compound; symmetry; system; theory; cell volume per atom [Å3/atom]
Na₂Pd₃O₄; No. 71; ε_[001] = +2%, uniaxial; MACE-MPA-0 (machine-learned potential); 12.7